Formula, Symmetry, Case, Functional, Result
Ga4 Li2 Mg5 Te12, Pc, -, HSE, calculated minimum direct band gap 2.47 eV; calculated Eg (with SOC) 2.13 eV
F1 La1 O2, P21/m, spin polarisation off, r²SCAN, crystal density 5.93 g/cm³; crystal binding energy relative to isolated atoms 5.61 eV atom⁻¹
Ga8 Sb3 Se8, P-3, -, r²SCAN+D4, magnetic moment 0.00 Bohr magnetons per atom
Ir1 O6 Sc2, P42/mnm, -, HSE, calculated bandgap energy 1.52 eV